Formula  Space group  Case  Theory  Result
Heusler Ni₂TiGa(110)  -  -  the study of adsorption in HSE06+D4 (starting from r2SCAN's structures)  adsorption energy of H by HSE06+D4 -1.06 eV; adsorption energy of N by HSE06+D4 -2.17 eV; adsorption energy of H less that of N by HSE06+D4 1.11 eV
tetragonal Ge1 Mo3(110)  P4₂/nbc, #133  -  the study of adsorption in HSE06+D4 (starting from r2SCAN's structures)  adsorption energy of H by HSE06+D4 -0.86 eV; adsorption energy of N by HSE06+D4 -0.81 eV; adsorption energy of H less that of N by HSE06+D4 -0.04 eV
monoclinic As1 Cu1 In2 Te2(010)  Cc, #9  -  the study of adsorption in HSE06+D4 (starting from r2SCAN+rVV10's structures)  adsorption energy of H by HSE06+D4 0.08 eV
trigonal Ir2 Ru1 Si2(0001)  P3̄m1, #164  -  the study of adsorption in HSE06+D4 (starting from r2SCAN's structures)  adsorption energy of H by HSE06+D4 -0.52 eV
B2 MgAu  Pm-3m  (110) surface  the study of adsorption in HSE06+D4 (starting from r2SCAN's structures)  adsorption energy of H by HSE06+D4 0.02 eV; adsorption energy of CO by HSE06+D4 -0.41 eV; adsorption energy of H less that of CO by HSE06+D4 0.43 eV
trigonal In1 S3 Si1(0001)  P3̄1m, #162  -  the study of adsorption in HSE06+D4 (starting from r2SCAN's structures)  adsorption energy of H by HSE06+D4 1.33 eV